Simulation summary

1. beta-Si3N4, Y-on-Si substitution, charge +1, spin 1, about Cs symmetry, nucleus: Si with 4 N at 1.73 to 1.75 Å, 3.32 Å from the atom with the most spin, mean of 2 alike: HSE06 N↑ − N↓ in the atom's Voronoi cell 0.000 electrons, s-projected spin magnetization within the atom's PAW sphere -0.001 electrons, l = 1 component of the spin population in the atom's PAW sphere -0.001 electrons, N_d↑ − N_d↓ in the atom's PAW sphere 0.001 electrons
2. Si, N–Ge complex (N_Si–Ge_Si), charge 0, spin 1/2, about C3v symmetry, nucleus: Si with 4 Si at 2.35 to 2.36 Å, 7.6 Å from the atom with the most spin, mean of 3 alike: PBEsol on HSE06 geometries (remark: sensitive to the k-mesh) N↑ − N↓ in the atom's Voronoi cell 0.009 electrons
3. HfO2 (Pca21, no. 29), Hf-site vacancy, charge -1, spin 1/2, about C1 symmetry, nucleus: Hf with 7 O at 2.05 to 2.31 Å, 4.16 Å from the atom with the most spin: DD-PBE0 on HSE06 geometries (remark: the state is in doubt; the electron may be partly the host's own) N↑ − N↓ in the atom's Voronoi cell 0.000 electrons
4. 4H-SiC (P63mc, no. 186), vacancy–As complex (V_C–As_Si), 4H polytype, charge 0, spin 1/2, on the hexagonal site of Si and the quasi-cubic site of C, about Cs symmetry, nucleus: Si with 3 C at 1.88 Å, with the most spin: HSE06 N↑ − N↓ in the atom's Voronoi cell 0.405 electrons, s-projected spin magnetization within the atom's PAW sphere 0.048 electrons, l = 1 component of the spin population in the atom's PAW sphere 0.151 electrons, N_d↑ − N_d↓ in the atom's PAW sphere 0.004 electrons
5. A-La2O3, N-on-O substitution, charge 0, spin 1/2, on the O site with 6 La at a mean 2.73 Å, about D3d symmetry, nucleus: La with 6 O at 2.35 to 2.73 Å and 1 N at 2.76 Å, 2.76 Å from the atom with the most spin, mean of 6 alike: r2SCAN on HSE06 geometries N↑ − N↓ in the atom's Voronoi cell 0.006 electrons
6. HfSiO4 (I41/amd), vacancy of Hf next to interstitial H, charge 0, spin 1/2, about C1 symmetry, nucleus: Hf with 8 O at 2.11 to 2.27 Å, 4.17 Å from the atom with the most spin: HSE06 (remark: this charge is never the stable one) N↑ − N↓ in the atom's Voronoi cell 0.000 electrons
7. sinoite (Si2N2O), H–vacancy complex (H_i–V_N), charge -1, spin 1/2, about C1 symmetry, nucleus: Si with 1 H at 1.54 Å, 1 O at 1.66 Å and 2 N at 1.78 to 1.81 Å, with the most spin: PBEsol on HSE06 geometries (remark: this charge is never the stable one) N↑ − N↓ in the atom's Voronoi cell 0.233 electrons
8. GaN, H–vacancy complex (H_i–V_Ga), charge -1, spin 1/2, about C1 symmetry, nucleus: Ga with 4 N at 1.92 to 1.95 Å, 1.94 Å from the atom with the most spin: PBEsol on HSE06 geometries N↑ − N↓ in the atom's Voronoi cell 0.001 electrons
9. GaAs, H–vacancy complex (H_i–V_As), charge +1, spin 1/2, about Cs symmetry, nucleus: As with 4 Ga at 2.45 Å, 6.22 Å from the atom with the most spin: r2SCAN on HSE06 geometries (remark: this charge is never the stable one) N↑ − N↓ in the atom's Voronoi cell 0.018 electrons
10. cubic diamond (C), Cl at a substitutional site, charge -2, spin 1/2, about Cs symmetry, nucleus: C with 4 C at 1.53 to 1.59 Å, 4.56 Å from the atom with the most spin: r2SCAN on HSE06 geometries N↑ − N↓ in the atom's Voronoi cell 0.011 electrons
11. β-Ga2O3, Ni-on-Ga substitution, charge -1, spin 1, on the Ga site with 6 O at a mean 2.00 Å, about Cs symmetry, nucleus: Ni with 6 O at 2.01 to 2.14 Å, part of the defect and with the most spin: r2SCAN on HSE06 geometries N↑ − N↓ in the atom's Voronoi cell 1.688 electrons
12. zincblende SiGe, vacancy–B complex (V_Si–B_Si), an ordered alloy, charge -1, spin 1, about Cs symmetry, nucleus: Ge with 3 Si at 2.42 to 2.43 Å, 3.54 Å from the atom with the most spin, mean of 2 alike: r2SCAN on HSE06 geometries N↑ − N↓ in the atom's Voronoi cell 0.306 electrons
13. alpha-quartz SiO2, Sn–C complex (Sn_Si–C_O), charge +1, spin 1/2, about C1 symmetry, nucleus: Sn with 2 O at 1.97 to 2.30 Å, part of the defect, 3.03 Å from the atom with the most spin: DD-PBE0 on HSE06 geometries (remark: this charge is never the stable one) N↑ − N↓ in the atom's Voronoi cell 0.017 electrons
14. GaP, P-site vacancy, charge 0, spin 1/2, about Cs symmetry, nucleus: Ga with 4 P at 2.36 to 2.37 Å, 3.92 Å from the atom with the most spin, mean of 2 alike: r2SCAN on HSE06 geometries (remark: this charge is never the stable one) N↑ − N↓ in the atom's Voronoi cell 0.013 electrons
15. Ge, divacancy (V_Ge–V_Ge), at the measured lattice, charge -1, spin 1/2, about Cs symmetry, nucleus: Ge with 4 Ge at 2.45 to 2.54 Å, 3.97 Å from the atom with the most spin, mean of 2 alike: DD-PBE0 on HSE06 geometries (remark: this charge is never the stable one; may be spin-contaminated) N↑ − N↓ in the atom's Voronoi cell 0.031 electrons
16. rutile TiO2 (P42/mnm), vacancy of O, charge +1, spin 1/2, about Cs symmetry, nucleus: O with 3 Ti at 1.87 to 2.00 Å, 2.0 Å from the atom with the most spin: r2SCAN on HSE06 geometries (remark: the defect's images may have set the spin's place; its structure isn't quite that of the measured centre) N↑ − N↓ in the atom's Voronoi cell 0.011 electrons
17. HfZrO4 (Pc), F on O's site next to a vacancy of O, polar orthorhombic phase, Hf and Zr in alternate (001) planes, charge 0, spin 1/2, on the O site with 2 Hf and 1 Zr at a mean 2.11 Å and the O site with 2 Hf and 2 Zr at a mean 2.19 Å, about C1 symmetry, nucleus: Hf with 6 O at 2.07 to 2.38 Å, 3.27 Å from the atom with the most spin: r2SCAN on HSE06 geometries N↑ − N↓ in the atom's Voronoi cell 0.140 electrons